Simulation summary

TiCu2Ag2S4 (space group I-42m)
functional: HISS
wavenumber of the lowest-lying optical phonon at the Brillouin zone centre (negative if imaginary): 51.04 cm-1

In4GaAs3P2 (space group R3m)
functional: PET-MAD-S 1.6 (machine-learned potential)
wavenumber of the lowest-lying optical phonon at the Brillouin zone centre (negative if imaginary): 34.73 cm-1

monoclinic wolframite scandium niobate
functional: r2SCAN+D3(BJ)
wavenumber of the lowest-lying optical phonon at the Brillouin zone centre (negative if imaginary): 142.1 cm-1
mean electronic dielectric constant ε∞: 4.986
directionally averaged long-wavelength refractive index: 2.233

SiAs (space group I4mm)
functional: GAM
wavenumber of the lowest-lying optical phonon at the Brillouin zone centre (negative if imaginary): 233.8 cm-1

Mg4GeTe3S2 (space group Cm), on the lattice of Mg4GeSe3S2
functional: r2SCAN meta-GGA
wavenumber of the lowest-lying optical phonon at the Brillouin zone centre (negative if imaginary): 43.55 cm-1

CuIrCa2N2 (space group Pmmm)
functional: r2SCAN meta-GGA
remark: doubtful
wavenumber of the lowest-lying optical phonon at the Brillouin zone centre (negative if imaginary): 74.94 cm-1

AuCuLu10 (space group I4/mmm)
functional: DFT (PBEsol)
wavenumber of the lowest-lying optical phonon at the Brillouin zone centre (negative if imaginary): 44.81 cm-1

2H-silicon, ε_biax = +0.75% in the (0001) plane
functional: SCC-DFTB (tight binding)
wavenumber of the lowest-lying optical phonon at the Brillouin zone centre (negative if imaginary): 126.1 cm-1

Pd8Te (space group I4/mmm)
functional: GFN1-xTB (tight binding)
wavenumber of the lowest-lying optical phonon at the Brillouin zone centre (negative if imaginary): 87.52 cm-1

Mo2V3 (space group R-3m)
functional: DFT-LDA
wavenumber of the lowest-lying optical phonon at the Brillouin zone centre (negative if imaginary): 211.4 cm-1

Ir3CoSb4Te4 (space group R3), ε_biax = -2.4% in the (0001) plane
functional: r2SCAN meta-GGA
wavenumber of the lowest-lying optical phonon at the Brillouin zone centre (negative if imaginary): 93.90 cm-1

CsRb2KS2 (space group P-4m2), +2.4% uniaxial strain along [100]
functional: DFT (PBEsol)
wavenumber of the lowest-lying optical phonon at the Brillouin zone centre (negative if imaginary): 45.31 cm-1
mean electronic dielectric constant ε∞: 3.346
directionally averaged long-wavelength refractive index: 1.829

Nb2TaS6H3 (space group Cm), at the lattice parameters of TaNb2Se6H3
functional: rVV10
wavenumber of the lowest-lying optical phonon at the Brillouin zone centre (negative if imaginary): 129.3 cm-1

Cs3KAu2P2 (space group Pm), on the lattice of Cs3KAg2P2
functional: r2SCAN meta-GGA
wavenumber of the lowest-lying optical phonon at the Brillouin zone centre (negative if imaginary): 40.46 cm-1

CuHg2InSe4 (space group I-4), +0.5% biaxial strain in the (001) plane
functional: r2SCAN meta-GGA
wavenumber of the lowest-lying optical phonon at the Brillouin zone centre (negative if imaginary): 28.14 cm-1

Mg2Hg2ZnTe5 (space group R3m)
functional: DFT (PBEsol)
wavenumber of the lowest-lying optical phonon at the Brillouin zone centre (negative if imaginary): 15.95 cm-1